1. 0.25 ML O(hcp)/Ru(0001)-(2×2), surface Ru atom (bonded to 9 Ru, and to Br of the adsorbate; 1.2 Å below the adsorbate-free surface's top heavy atom) beside intact adsorbed HBr, θ = 0.99 nm⁻²: r2SCAN+rVV10 (remark: at best metastable, as a reacted form is lower) length of the shortest ruthenium–ruthenium bond 2.58 Å, upper end of the Ru–Ru bond-length range 2.72 Å, Ru(surface)-Br(adsorbate) bond distance 2.65 Å
2. non-crystalline InGaZnO4 formed by cooling at 3 kelvin per picosecond, Ga atom (neighbours O at 1.81, 1.88, 1.90 and 1.90 Å; nearest metal Ga at 3.08 Å; 2.2 Å from the defect) at interstitial H (charge 0; as H on metal; nearest metals Zn at 1.7 Å, Ga at 2.2 Å, Ga at 2.7 Å, In at 2.9 Å and Zn at 3.2 Å): HSE06 on r2SCAN geometries (remark: a learned potential made the glass; this form is never the stable one in HSE06) s-projected atomic spin population (PAW sphere) -0.004 electrons, p-orbital spin population in the atom's PAW sphere -0.005 electrons, d-orbital spin population in the atom's PAW sphere 0.003 electrons
3. Si-Si scission by OH⁻(aq) (Si model cluster: SiF3-Si(SiH3)3), associative attack at 1 molar etchant, with 3 more water molecules included explicitly: PBE0-D3(BJ)/SMD//B3LYP-D4 (remark: this method missed its lab check; the change with temperature is unreliable) log10(k_Eyring/s⁻¹) per bond at 80 °C with 1 mol/L etchant 4.4
4. a-SiO2 surface, OH coverage 4.1 nm⁻², reaction O-H* + O-SiH2(NHtBu)* → (O)2SiH2* + tBuNH2 (later ligand exchange; following O-H* + SiH2(NHtBu)2 → O-SiH2(NHtBu)* + tBuNH2; the grafted Si is bonded to one O of the surface), surface supercell of 1.45 nm²: r2SCAN+rVV10 (remark: one patch of a glass that a learned potential made) zero point energy correction to the activation barrier from the path's start 0.01 eV
5. reaction AlH3(N(CH3)3)* → AlH2(N(CH3)3)* + H* on Al-terminated RuAl(100) precovered with 2.5 acac per nm², 1.61 nm² cell, acac: acetylacetonate: RPBE//rev-vdW-DF2 transition-state level on the energy profile, with the gas-phase reactant as zero 1.19 eV
6. pristine molybdenum (110) substrate, surface Mo atom (bonded to 10 Mo, and to Mo and Cl of the adsorbate; level with the adsorbate-free surface's top heavy atom; one of 3 alike) beside the adsorbed product of the step MoCl4* → MoCl3* + Cl* (earlier: MoCl5 dissociates at its bond to Cl), θ = 0.89 nm⁻²: r2SCAN on r2SCAN+rVV10 geometries (remark: the product may have lower forms) ground-state partial charge on Mo from Bader analysis 0.14 e, Q_Bader of Mo (final state, incl. core-hole charge) -0.32 e, highest minus lowest initial-state Mo 3d5/2 core-level shift (CLS) among like atoms 0.31 eV
7. Si(100)-2×1 slab with one NH2 on every dimer atom on one side of the row and one H on every dimer atom on the other, reaction N-H* + Si2Cl6 → N-Si(SiCl3)Cl2* + HCl (first ligand exchange; SiCl3 = trichlorosilyl), simulation cell of area 1.18 nm²: transition-state theory on HSE06-D3(BJ)//r2SCAN+rVV10 (remark: r2SCAN+rVV10 missed its lab check on barriers; the products lie above the transition state) common logarithm of the reaction rate in s⁻¹ per open site under 1 Torr of reactant gas at 200 °C 4.2, common logarithm of the reaction rate in s⁻¹ per open site under 1 Torr of reactant gas at 300 °C 3.1, common logarithm of the reaction rate in s⁻¹ per open site under 1 Torr of reactant gas at 400 °C 2.4, log10(k/s⁻¹) from the adsorbed state at 100 °C 10.3, log10(k/s⁻¹) from the adsorbed state at 200 °C 10.8, log10(k/s⁻¹) from the adsorbed state at 300 °C 11.1
8. monoclinic hafnium oxide, Si replacing Hf adjacent to Si replacing Hf, charge 0, atom: Si with 4 O at 1.65 to 1.72 Å, part of the defect: HSE06 ΔSCF on r2SCAN geometries (remark: such values missed their lab check; the frozen core may make Si's shifts 10 to 20% too large) Si 2p BE shift referenced to the silicon-on-hafnium defect with charge 0 -0.17 eV